rhombohedral TaV₂Co₆Ni₃ (space group #166) / r2SCAN meta-GGA (remark: doubtful) / volume 11.3 Å³/atom
L12 Fe₃Pt, lead replacing platinum (Pb_Pt), substituted fraction x = 1/8 / optB86b-vdW / density of states within about 0.4 eV of the Fermi level 1.163 states/eV per atom / spin polarisation near the Fermi level -29.03 % / net spin moment of the cell 61.89 μB / largest spin moment on one atom 2.490 μB
CoAg (space group R-3m), (10-10) surface, 3.9 Å film / r2SCAN meta-GGA / magnetic moment 0.99 μB/atom
orthorhombic Na₂SeO₄ (space group #70), neutral interstitial selenium (Seᵢ), 28-atom host supercell, chemical potentials taken from the elemental phases / DFT (PBEsol) / formation energy 2.31 eV